DFT results

Q: What does RPBE//r²SCAN+rVV10 give for the etch step *Zr + *OH + HF(g) + NH3(g) → *Zr-F + H2O(g) + NH3(g) (HF turning OH into H2O, with NH3 as the proton's relay) on monoclinic ZrO2(001) surface bearing 7.5 bridging OH groups per nm² (1.07 nm² surface cell) (remark: not checked against measurements; a better way to the gas may need less; the product is barely a minimum)?
A: The energy to remove the two co-adsorbed product molecules to the gas phase is 0.60 eV.

Q: What does RPBE//r²SCAN+rVV10 give for the etch step (*O)SiF3 + HCl(g) + NH3(g) → *OH + NH3(g) + SiClF3(g) (HCl breaking the last Si-O back bond, with NH3 as the proton's relay; once the site has reacted with 2 HF) on OH-terminated SiO2(101) (α-cristobalite, single silanols, 4.9 OH nm⁻²) (1.63 nm² surface cell) (remark: not checked against measurements; a better way to the gas may need less)?
A: The energy to remove the two co-adsorbed product molecules to the gas phase is 0.15 eV.